We ran DFT (PBEsol) on Ge<sub>3</sub>N<sub>8</sub>SiSn<sub>2</sub> [Pm, #6] (remark: doubtful) and found that its hole mass (harmonic mean over directions) is 4.298 m_e.